Formula; Case; Functional; Remark; ΔE_seg (reference: same defect in bulk CuAl2, negative = segregation favored) [eV]
diffusion of the Al vacancy along the coincidence interface of Al-terminated θ-CuAl2(001) with O-terminated α-quartz SiO2(0001); matched at 3:5 surface cells, rotated by 15°, SiO2 strained by 3.5% and -0.4%; RPBE; "the same calculation in r2SCAN missed its lab check; an idealized interface; may depend on the cell's width"; -1.46
diffusion of the Cu self-interstitial along the coincidence interface of Al-terminated θ-CuAl2(001) with TiN(001); matched at 1:4 surface cells, rotated by 0°, TiN strained by 0.3% and 0.3%; RPBE; "the same calculation in r2SCAN missed its lab check; an idealized interface"; -1.32